Calculated properties

BiF6NaSr (P3); G0W0 with spin-orbit coupling; theoretical Eg 7.1 eV
Ba5H2I4O2 (Ama2); r2SCAN+rVV10; mean atomic volume 31 Å3/atom
YTiNbO6 (P21/c); HSE06; theoretical Eg 4.7 eV
BSi2Ti6 (P-62m); PBEsol; electrical resistivity at 300 K 30 μΩ·cm
Ag2ZnSiS4 (Pc); HSE06; mean atomic volume 21 Å3/atom
Mg2PdAl (P63/mmc); PBEsol; formation energy per atom -0.5 eV atom⁻¹
AsKO8P2 (P-3); r2SCAN; theoretical Kane energy at the minimum direct band gap 0.04 eV
BiPd (P63/mmc); phonons alone in r2SCAN, at 300 K; r2SCAN electron mean free path at 300 K 9.8 nm